crystal & symmetry & system & experiment & theory & remark & result \\
\hline
NaSr2SiBr & P4mm & - & - & DFT-r2SCAN & - & formation energy -0.80 eV per atom \\
trigonal Mg$_2$ZnO$_3$ & P$\bar{3}$m1, #164 & -1.2% biaxial strain in the (0001) plane & - & MACE-MPA-0 (machine-learned potential) & - & energy relative to the unstrained cell 3.117 meV/atom; mean in-plane stress, positive in tension -4.326 GPa \\
trigonal Ga$_2$AlAs$_3$ & P3m1, #156 & +3% biaxial strain in the (0001) plane & - & GW (G0W0@PBE) & - & computed smallest direct gap 0.703 eV \\
YAP (YAlO$_3$) & - & +2% uniaxial strain along [001] & - & HSE06@PBE & - & computed smallest direct gap 7.507 eV \\
rhombohedral ZrTaN$_2$ & R$\bar{3}$m, #166 & at 6 GPa & - & DFT (LDA) & - & density of states within about 0.2 eV of the Fermi level 0.343 states/eV per atom; mean Fermi velocity 9.608 10⁵ m/s \\
h-BN & P63/mmc & -3% biaxial strain in the (0001) plane & unstrained BN (hexagonal, P63/mmc): band gap = 6.0 eV & HSE06@PBE & - & computed band gap 5.09 eV \\
SnGe & F-43m & - & - & DFT-PBE & - & bulk modulus 45 GPa \\
tetragonal SrBaTi$_2$O$_6$ & P4/mmm, #123 & - & - & SCAN & doubtful: it includes the strain energy of another functional's geometry & formation energy -3.50 eV per atom \\
rhombohedral Li$_2$TaNbO$_6$ & R$\bar{3}$, #148 & -1.2% biaxial strain in the (0001) plane & - & DFT-PBEsol & - & strain normal to the (0001) plane 0.877 % \\
orthorhombic In$_4$AlGaAs$_6$ & C222, #21 & - & - & DFT-HSE06 & - & computed smallest direct gap 0.581 eV \\
trigonal Ga$_4$SeS$_3$ & P3m1, #156 & -2.4% biaxial strain in the (0001) plane & - & PBE0@PBE & - & computed band gap 2.98 eV \\
cubic LiCoSc$_2$ & Fm$\bar{3}$m, #225 & - & - & SevenNet-0 (machine-learned potential) & - & shear modulus (Hill average) 16.39 GPa; Young's modulus (Hill average) 45.60 GPa; elastic constant C11 111.6 GPa; elastic constant C12 48.77 GPa; elastic constant C44 10.27 GPa; Poisson's ratio (Hill average) 0.391 \\
monoclinic WMo$_7$ & P2/m, #10 & +2.4% shear strain between [001] and [010] & - & EAM (force field) & - & energy relative to the unstrained cell 3.473 meV/atom; shear stress 2.957 GPa \\
CoCu2Al2 & R3m & - & - & DFT-PBE & - & density of states within about 0.2 eV of the Fermi level 0.660 states/eV per atom; spin polarisation near the Fermi level -38.30 %; largest spin moment on one atom 1.019 μB \\
cubic Eu$_2$HgBi & Fm$\bar{3}$m, #225 & - & - & DFT-PBEsol & doubtful & density of states within about 0.2 eV of the Fermi level 0.880 states/eV per atom; spin polarisation near the Fermi level 48.61 % \\
cubic ZrIr$_4$In & F$\bar{4}$3m, #216 & - & - & PET-OMat-S (machine-learned potential) & without LO-TO splitting & highest zone-center phonon frequency 254 cm⁻¹ \\